PET-OMAD-S (machine-learned potential) gives trigonal Ga2NP [P3m1, #156] (remark: without LO-TO splitting) a highest-frequency Γ mode without LO–TO splitting of 550 1/cm. PET-OMAD-S (machine-learned potential) predicts that hexagonal ordered Zr0.5Hf0.5NbN2 [P-6m2, #187] has a volume of 11 Å3/atom. PET-OMat-S (machine-learned potential) gives ScGaN2 [P3m1] (-3% biaxial strain in the (0001) plane) a volume of 13 Å3/atom. HSE06@PBE predicts that monoclinic AlGa2P2N [Cm, #8] has a calculated minimum direct band gap of 1.279 eV. DFT-r2SCAN gives TaZr2NbN4 [P-6m2] an elastic modulus C33 of 592.3 GPa, an elastic modulus C44 of 139.4 GPa, a νH of 0.258, an isotropic aggregate VP of 7.461 km s⁻¹, a polycrystalline transverse sound velocity of 4.258 km s⁻¹ and a θD from elastic constants of 628.5 K. DFT-r2SCAN predicts that B2 GaRu [Pm-3m, #221] has a θD from elastic constants of 440.6 K. WC gives ScAlN2 [P-4m2] (+1.5% biaxial strain in the (100) plane) an effective mass of electrons of 0.62 mₑ. PET-OMat-S (machine-learned potential) predicts that tetragonal intermetallic TiRu2Ta [P4/mmm, #123] (remark: without LO-TO splitting) has a highest-frequency Γ mode without LO–TO splitting of 245 1/cm.